Simulation summary

formula & space group & theory & lattice constant a [Å] & lattice constant c [Å] \\
\hline
CsScS2 & P63/mmc & HSE06 & 3.879 & 15.84 \\
Mn3Cu4Ge2 & P-62m & PBEsol & 6.906 & 2.709 \\